Compound  Theory  Remark  Nearest-neighbor distance from adsorbate Mo to surface Mo [Å]  d(Br_ads–Mo_surf), shortest [Å]  d(H_ads–Mo_surf), shortest [Å]  max. Mo-Br bond length (adsorbate) [Å]  r(Mo–H) within the adsorbate [Å]
MoHBr$_{3}$/Mo(110)  rev-vdW-DF2  some starts fell apart, so it may be short-lived  2.48  2.71  1.91  2.95  1.85